Q: What does r²SCAN+rVV10 give for amorphous Si–Li–Al–Sr–O (20.3 at.% Si, 9.3 at.% Li, 6.1 at.% Al, 4.9 at.% Sr and 59.3 at.% O) (remark: a learned potential made the glass)?
A: The Cahill-Pohl lower limit to the thermal conductivity at 300 K is 1.0 W/m·K, the high-T Cahill-Watson-Pohl minimum thermal conductivity is 1.2 W/m·K, the longitudinal sound velocity vl is 5.66 km/s and the transverse sound speed cT is 3.20 km/s.

Task: estimate the r²SCAN+rVV10 result for amorphous Si–La–O (27 at.% Si, 7.6 at.% La and 65.4 at.% O) (remark: a learned potential made the glass).
Answer: Cahill-Pohl lower limit to the thermal conductivity at 300 K 0.90 W/m·K, high-T Cahill-Watson-Pohl minimum thermal conductivity 1.0 W/m·K, longitudinal sound velocity vl 5.02 km/s and transverse sound speed cT 2.83 km/s

Q: What does r²SCAN+rVV10 give for amorphous Ti–Bi–O (22.1 at.% Ti, 13.5 at.% Bi and 64.4 at.% O) (remark: a learned potential made the glass)?
A: The Cahill-Pohl lower limit to the thermal conductivity at 300 K is 0.82 W/m·K, the high-T Cahill-Watson-Pohl minimum thermal conductivity is 0.90 W/m·K, the longitudinal sound velocity vl is 4.41 km/s and the transverse sound speed cT is 2.34 km/s.

Q: What does r²SCAN+rVV10 give for amorphous Zn–Ge–W–O (20.6 at.% Zn, 11.5 at.% Ge, 6.1 at.% W and 61.8 at.% O) (remark: a learned potential made the glass)?
A: The Cahill-Pohl lower limit to the thermal conductivity at 300 K is 0.80 W/m·K, the high-T Cahill-Watson-Pohl minimum thermal conductivity is 0.87 W/m·K, the longitudinal sound velocity vl is 4.22 km/s and the transverse sound speed cT is 2.22 km/s.

Task: estimate the r²SCAN+rVV10 result for amorphous Al68Hf27La5 oxide (remark: a learned potential made the glass).
Answer: Cahill-Pohl lower limit to the thermal conductivity at 300 K 1.1 W/m·K, high-T Cahill-Watson-Pohl minimum thermal conductivity 1.3 W/m·K, longitudinal sound velocity vl 5.99 km/s and transverse sound speed cT 3.15 km/s

Q: What does r²SCAN+rVV10 give for amorphous Hf–Al–La–Si–O–N (17 at.% Hf, 16.2 at.% Al, 1.8 at.% La, 1.8 at.% Si, 60 at.% O and 3.2 at.% N) (remark: a learned potential made the glass)?
A: The Cahill-Pohl lower limit to the thermal conductivity at 300 K is 1.0 W/m·K, the high-T Cahill-Watson-Pohl minimum thermal conductivity is 1.2 W/m·K, the longitudinal sound velocity vl is 5.30 km/s and the transverse sound speed cT is 2.83 km/s.

Q: What does r²SCAN+rVV10 give for amorphous GaGeS (atomic ratio Ga:Ge:S = 14:11:75) (remark: a learned potential made the glass; its conductivities tend to be high)?
A: The Cahill-Pohl lower limit to the thermal conductivity at 300 K is 0.38 W/m·K, the high-T Cahill-Watson-Pohl minimum thermal conductivity is 0.39 W/m·K, the longitudinal sound velocity vl is 2.89 km/s and the transverse sound speed cT is 1.61 km/s.

Task: estimate the r²SCAN+rVV10 result for amorphous Ga79Ge21 oxide (remark: a learned potential made the glass).
Answer: Cahill-Pohl lower limit to the thermal conductivity at 300 K 0.99 W/m·K, high-T Cahill-Watson-Pohl minimum thermal conductivity 1.1 W/m·K, longitudinal sound velocity vl 5.23 km/s and transverse sound speed cT 2.71 km/s

Q: What does r²SCAN+rVV10 give for amorphous Sn–Si–Zn–In–O (15.8 at.% Sn, 10.4 at.% Si, 5.4 at.% Zn, 4.3 at.% In and 64.2 at.% O) (remark: a learned potential made the glass)?
A: The Cahill-Pohl lower limit to the thermal conductivity at 300 K is 0.95 W/m·K, the high-T Cahill-Watson-Pohl minimum thermal conductivity is 1.1 W/m·K, the longitudinal sound velocity vl is 5.07 km/s and the transverse sound speed cT is 2.68 km/s.

Task: estimate the r²SCAN+rVV10 result for amorphous Sn–Zn–Ga–O (25.9 at.% Sn, 8 at.% Zn, 2.6 at.% Ga and 63.6 at.% O) (remark: a learned potential made the glass).
Answer: Cahill-Pohl lower limit to the thermal conductivity at 300 K 0.97 W/m·K, high-T Cahill-Watson-Pohl minimum thermal conductivity 1.1 W/m·K, longitudinal sound velocity vl 5.23 km/s and transverse sound speed cT 2.72 km/s

Task: estimate the r²SCAN+rVV10 result for amorphous Ge47Se28Te25 (remark: a learned potential made the glass; its conductivities tend to be high).
Answer: Cahill-Pohl lower limit to the thermal conductivity at 300 K 0.33 W/m·K, high-T Cahill-Watson-Pohl minimum thermal conductivity 0.34 W/m·K, longitudinal sound velocity vl 2.67 km/s and transverse sound speed cT 1.48 km/s

Q: What does r²SCAN+rVV10 give for amorphous Ta–Ga–Nb–O (16.5 at.% Ta, 11.1 at.% Ga, 4.1 at.% Nb and 68.3 at.% O) (remark: a learned potential made the glass)?
A: The Cahill-Pohl lower limit to the thermal conductivity at 300 K is 0.77 W/m·K, the high-T Cahill-Watson-Pohl minimum thermal conductivity is 0.83 W/m·K, the longitudinal sound velocity vl is 4.13 km/s and the transverse sound speed cT is 2.24 km/s.